## MgBr<sub>2</sub> (0001) on a SnSe<sub>2</sub> (0001) substrate
r2SCAN+rVV10 results
work of separation per unit area: 0.225 J/m²
shortest nearest-neighbour distance across the interface: 3.92 Å
interfacial dipole energy: -0.106 eV

## SrF<sub>2</sub> (111) on top of K<sub>2</sub>S<sub>3</sub> (110)
r2SCAN+rVV10 with HSE06 band edges results
valence band offset ΔE<sub>v</sub> (positive if lower in K<sub>2</sub>S<sub>3</sub>): -4.90 eV
conduction band offset ΔE<sub>c</sub> (positive if lower in K<sub>2</sub>S<sub>3</sub>): 1.80 eV

## cubic MgAl<sub>2</sub>Te<sub>4</sub> (#227)
r2SCAN+rVV10 results
bulk modulus B<sub>0</sub>: 52 GPa

## cubic Cd<sub>7</sub>SnTe<sub>8</sub> (#216)
r2SCAN+rVV10 results
net magnetic moment μ: 0.00 μB per atom

## Ba<sub>2</sub>ZnSb<sub>2</sub> (110) on top of SrIn<sub>2</sub>P<sub>2</sub> (0001)
r2SCAN+rVV10 with HSE06 band edges results
valence band offset ΔE<sub>v</sub> (positive if lower in SrIn<sub>2</sub>P<sub>2</sub>): -0.283 eV
conduction band offset ΔE<sub>c</sub> (positive if lower in SrIn<sub>2</sub>P<sub>2</sub>): -0.670 eV

## BeO (10-10) on top of Mg<sub>3</sub>Sb<sub>2</sub> (0001), coincidence cell 2
r2SCAN+rVV10 with HSE06 band edges results
valence band offset ΔE<sub>v</sub> (positive if lower in Mg<sub>3</sub>Sb<sub>2</sub>): -4.94 eV
conduction band offset ΔE<sub>c</sub> (positive if lower in Mg<sub>3</sub>Sb<sub>2</sub>): 4.14 eV

## CdGeN2 (Pna21), carriers: electrons
HSE06 hybrid DFT results
remark: or more
minimum vertical separation between the two lowest conduction bands near the CBM (HSE06): 3 eV

## P63/mcm Ti5Si3(0001) on P63/mmc BN(0001)
r2SCAN+rVV10 results
remark: this method failed a lab check: work of separation
work of separation per unit area: 0.658 J/m²